ordered Sn0.25Ge0.5Si0.25O2 (Cmmm), -0.5% uniaxial strain along [100] by rigid-ion Morse (force field) => average volume per atom 9.7 Å³/atom
TiMo5 (P4/mmm), -2% uniaxial strain along [100] by EAM (force field) => average volume per atom 15.7 Å³/atom
SnSi2C3 (P3m1), -2% biaxial strain in the (0001) plane by RPBE+D3 => average volume per atom 12.3 Å³/atom
NaMgVO4 (Cmcm) by PET-OMat-S (machine-learned potential) => average volume per atom 12.4 Å³/atom
Ga2Al2GeO8 (Cm) by DFT (PBEsol) => average volume per atom 10.4 Å³/atom
AgCu (P3m1), -2.25% biaxial strain in the (11-20) plane by DFT (PBEsol) => average volume per atom 14.0 Å³/atom
ordered NiP0.5As0.5 (C2/m) by DFT (PBEsol) => average volume per atom 13.0 Å³/atom
ordered Si0.5Ge0.5 (Pmma), -3% biaxial strain in the (010) plane by PET-OMAD-S (machine-learned potential) => average volume per atom 20.4 Å³/atom